Computed values

Formula	System	Functional	Remark	Result
low-density amorphous InGaZnO<sub>4</sub> (4.75 g/cm³)	Zn atom (with a share of the trapped electrons; neighbours O at 1.96, 2.05 and 2.05 Å; nearest metal In at 2.70 Å; 3.64 Å from the defect) at interstitial H (charge -1; as a hydroxyl; nearest metals Zn at 2.5 Å, In at 2.9 Å, Ga at 3.3 Å, Ga at 3.4 Å and Zn at 3.6 Å)	HSE06 ΔSCF on r2SCAN geometries	not checked against measurements; a learned potential made the glass; it may ionize in a larger cell; metals trap two of the electrons, and in HSE06 such forms are almost never as stable as charge +1; without the cell's charged background, about 0.2 eV higher per unit of positive charge	zinc 2p core-level binding energy minus its mean value in the film without defects -0.33 eV
BHCl<sub>2</sub> on Mo(110)	-	RPBE//rev-vdW-DF2	the same calculation in rev-vdW-DF2 missed its lab check on binding energies	Gibbs adsorption energy within the harmonic approximation at 200 °C and 10 Pa -0.14 eV; Gibbs adsorption energy within the harmonic approximation at 300 °C and 10 Pa 0.12 eV; Gibbs adsorption energy within the harmonic approximation at 400 °C and 10 Pa 0.38 eV